Within vdW-DF3-opt2, Zr2PbP [#194] (remark: doubtful: the average over energy may be far from the value at the Fermi level itself, and can even change the other way) is found to have a density of electronic states g(E) within roughly 0.2 eV on either side of the Fermi level of 0.747 states/eV per atom.
RuNi2Pt2Pd [#123] ((001) biaxial strain, ε = -2%) was studied in HSE06 hybrid DFT, where its density of electronic states g(E) within roughly 0.2 eV on either side of the Fermi level equals 0.484 states/eV per atom, its near-EF spin polarization equals -17.24 % and its maximum local spin moment equals 1.225 Bohr magnetons.
MnFe6Ge [#187] (+3.6% uniaxial strain parallel to [11-20]) was studied in HSE06 hybrid DFT (remark: doubtful: the cells may differ in a second way, such as a distortion that only some of them made, so their differences needn't come from the stated change), where its density of electronic states g(E) within roughly 0.2 eV on either side of the Fermi level equals 0.299 states/eV per atom.
MgTi2C [#160] was studied in HSE06 hybrid DFT, where its density of electronic states g(E) within roughly 0.2 eV on either side of the Fermi level equals 0.440 states/eV per atom and its avg. Fermi velocity vF equals 4.160 10⁵ m/s.
Within DFT-LDA, Co5Pd [P4/mmm] is found to have a density of electronic states g(E) within roughly 0.2 eV on either side of the Fermi level of 1.146 states/eV per atom, a near-EF spin polarization of -69.54 % and a maximum local spin moment of 1.675 Bohr magnetons.
CuGeOS [P4/nmm] was studied in rev-vdW-DF2, where its density of electronic states g(E) within roughly 0.2 eV on either side of the Fermi level equals 0.362 states/eV per atom.
uranium diarsenide (UAs2) [#129] was studied in r2SCAN meta-GGA, where its density of electronic states g(E) within roughly 0.2 eV on either side of the Fermi level equals 0.917 states/eV per atom, its near-EF spin polarization equals 70.84 % and its maximum local spin moment equals 1.789 Bohr magnetons. When it is measured, the ordered moment is 1.6 μB (tetragonal, for U, neutron diffraction).
Within TASK, rock-salt YAs [Fm-3m] is found to have a density of electronic states g(E) within roughly 0.2 eV on either side of the Fermi level of 0.028 states/eV per atom.
AuCu3-type TmIn3 was studied in DFT-LDA, where its density of electronic states g(E) within roughly 0.2 eV on either side of the Fermi level equals 4.114 states/eV per atom, its avg. Fermi velocity vF equals 0.875 10⁵ m/s, its near-EF spin polarization equals -90.96 % and its maximum local spin moment equals 1.221 Bohr magnetons.
Nb4B2SnSe [#187] was studied in optB86b-vdW, where its density of electronic states g(E) within roughly 0.2 eV on either side of the Fermi level equals 0.388 states/eV per atom.
Within r2SCAN meta-GGA, Mn6CO2 [#162] (pressurized to 10 GPa) is found to have a density of electronic states g(E) within roughly 0.2 eV on either side of the Fermi level of 0.445 states/eV per atom, a near-EF spin polarization of -28.96 % and a maximum local spin moment of 3.144 Bohr magnetons.
Pb2TaO4 [I4/mmm] was studied in HSE06 hybrid DFT, where its density of electronic states g(E) within roughly 0.2 eV on either side of the Fermi level equals 0.327 states/eV per atom.